Calculated properties

Calculations on RbAc2AsS2 in P-3m1 with r2SCAN+rVV10 yield a mass of sulfur liberated in step 1 relative to initial sample mass of 1.4 %.

Calculations on Cs2CuPaS4 in Fddd with r2SCAN+rVV10 yield a mass of sulfur liberated in step 1 relative to initial sample mass of 1.9 %.

With r2SCAN+rVV10, we obtain for LuAcS3 in Cmcm a mass of sulfur liberated in step 1 relative to initial sample mass of 5.1 %.

With r2SCAN+rVV10, we obtain for Rb2HfS3 in P63/mcm a mass of sulfur liberated in step 1 relative to initial sample mass of 3.6 %.

Calculations on InNbS2 in P-6m2 with r2SCAN+rVV10 yield a mass of sulfur liberated in step 1 relative to initial sample mass of 5.9 %.

With r2SCAN+rVV10, we obtain for NaInS2 in Cm a mass of sulfur liberated in step 1 relative to initial sample mass of 19.1 %.

With r2SCAN, we obtain for perovskite CaZrS3 in Pnma a mass of sulfur liberated in step 1 relative to initial sample mass of 3.5 %.

Calculations on PbSnS2 in P21/m with r2SCAN+rVV10 yield a mass of sulfur liberated in step 1 relative to initial sample mass of 8.2 %.

Calculations on perovskite SrHfS3 with r2SCAN yield a mass of sulfur liberated in step 1 relative to initial sample mass of 8.8 %.

With r2SCAN+rVV10, we obtain for K2CaSc2S5 in R3m a mass of sulfur liberated in step 1 relative to initial sample mass of 17.4 %.

With r2SCAN+rVV10, we obtain for Rb2Ac3AsS4 in P63/mmc a mass of sulfur liberated in step 1 relative to initial sample mass of 1.5 %.

With r2SCAN+rVV10, we obtain for Rb2La3AsS4 in R-3m a mass of sulfur liberated in step 1 relative to initial sample mass of 2.0 %.

Calculations on ScInS2 in R-3m with r2SCAN yield a mass of sulfur liberated in step 1 relative to initial sample mass of 7.2 %.

Calculations on TlIn5S8 in C2/m with r2SCAN yield a mass of sulfur liberated in step 1 relative to initial sample mass of 3.1 %.

With r2SCAN+rVV10, we obtain for K3VS4 in Cmc21 a mass of sulfur liberated in step 1 relative to initial sample mass of 7.2 %.